DFT results

crystal; symmetry; case; method; p-type zT_max at 600 K with κ_lat extrapolated from 300 K
Pb₂P₂Se₆ (lead selenohypodiphosphate); P2₁/c; -; derived from AMSET without the carriers' screening of phonons (r2SCAN's bands fitted to HSE06's, with spin-orbit coupling), and from the phonons' Boltzmann equation (r2SCAN+rVV10); 0.69
Ga2GeTe; I-42d; -; derived from AMSET without the carriers' screening of phonons (r2SCAN's bands fitted to HSE06's, with spin-orbit coupling), and from the phonons' Boltzmann equation (r2SCAN+rVV10); 0.301
CdBe₂Se₃; Fdd2; -; derived from AMSET without the carriers' screening of phonons (r2SCAN's bands fitted to HSE06's, with spin-orbit coupling), and from the phonons' Boltzmann equation (r2SCAN+rVV10); 0.111
RuGa2; Fddd; -; derived from AMSET without the carriers' screening of phonons (r2SCAN's bands fitted to HSE06's, with spin-orbit coupling), and from the phonons' Boltzmann equation (r2SCAN+rVV10); 0.208
HgCd₄Se₅; R3m; -; derived from AMSET without the carriers' screening of phonons (r2SCAN's bands fitted to HSE06's, with spin-orbit coupling), and from the phonons' Boltzmann equation (r2SCAN+rVV10); 0.329
Cu2BeSiTe4; I-42m; -; derived from AMSET without the carriers' screening of phonons (r2SCAN's bands fitted to HSE06's, with spin-orbit coupling), and from the phonons' Boltzmann equation (r2SCAN+rVV10); 0.237
Ba₃TaAs₃O; Pnma; -; derived from AMSET without the carriers' screening of phonons (r2SCAN's bands fitted to HSE06's, with spin-orbit coupling), and from the phonons' Boltzmann equation (r2SCAN+rVV10); 0.123
Zn₂SnO₄ (dizinc stannate); P4₁22; temperature: 300; derived from AMSET without the carriers' screening of phonons (r2SCAN's bands fitted to HSE06's, with spin-orbit coupling), and from the phonons' Boltzmann equation (r2SCAN+rVV10); 0.067
Mg₂HgSe₃; Cc; -; derived from AMSET without the carriers' screening of phonons (r2SCAN's bands fitted to HSE06's, with spin-orbit coupling), and from the phonons' Boltzmann equation (r2SCAN+rVV10); 0.484
chalcopyrite AgAlSe2; I-42d; -; derived from AMSET without the carriers' screening of phonons (r2SCAN's bands fitted to HSE06's, with spin-orbit coupling), and from the phonons' Boltzmann equation (r2SCAN); 0.86
beta-gallium oxide hydroxide; -; -; derived from AMSET without the carriers' screening of phonons (r2SCAN's bands fitted to HSE06's, with spin-orbit coupling), and from the phonons' Boltzmann equation (r2SCAN+rVV10); 0.0259
HfGeTe₄; Cmc2₁; -; derived from AMSET without the carriers' screening of phonons (r2SCAN's bands fitted to HSE06's, with spin-orbit coupling), and from the phonons' Boltzmann equation (r2SCAN+rVV10); 0.314
Al₂S₃ (dialuminum trisulfide); R3̄c; -; derived from AMSET without the carriers' screening of phonons (r2SCAN's bands fitted to HSE06's, with spin-orbit coupling), and from the phonons' Boltzmann equation (r2SCAN); 0.122
ZrGeO₃; R3̄; -; derived from AMSET without the carriers' screening of phonons (r2SCAN's bands fitted to HSE06's, with spin-orbit coupling), and from the phonons' Boltzmann equation (r2SCAN+U+rVV10); 0.0359
Cd2SeS; P3m1; -; derived from AMSET without the carriers' screening of phonons (r2SCAN's bands fitted to HSE06's, with spin-orbit coupling), and from the phonons' Boltzmann equation (r2SCAN); 0.1
Zn₂SiSe₄; I4̄; temperature: 300; derived from AMSET without the carriers' screening of phonons (r2SCAN's bands fitted to HSE06's, with spin-orbit coupling), and from the phonons' Boltzmann equation (r2SCAN+rVV10); 0.196